Simulation summary

wurtzite GaN in P63mc, Fe on Ga's site next to a vacancy of N, charge +1, spin 5/2, about Cs symmetry, nucleus: Ga with 4 N at 1.94 to 1.95 Å, 3.2 Å from the atom with the most spin
functional: DFT-HSE06
remark: the isotropic part lacks core polarization
⁶⁹Ga A-tensor eigenvalue of least magnitude: 10.9 MHz
middle principal value of A(⁶⁹Ga) by magnitude: 11.6 MHz
⁶⁹Ga principal hyperfine coupling constant (largest in magnitude): 15.0 MHz